Calculated properties

amorphous InGaZnO4 (cooled at 270 K/ps), Ga atom (bonded to 4 O; 3.26 Å from the defect) at an O vacancy (charge +2; the missing O was bonded to 1 In and 3 Zn; nearest metals Zn at 1.9 Å, Zn at 2.1 Å, In at 2.6 Å, Zn at 2.9 Å and Ga at 3.3 Å)
functional: r2SCAN
remark: such values missed their lab check; a learned potential made the glass; includes a lasting rearrangement of the glass; the sign means little, as η is near 1
NQCC C_Q for Ga-71: -15.7 MHz
electric-field-gradient (EFG) asymmetry η: 0.98